Computed values

Crystal, Symmetry, Functional, Volume [Å³ per atom]
Sr2PdSn6, Cmce, PBEsol, 27.6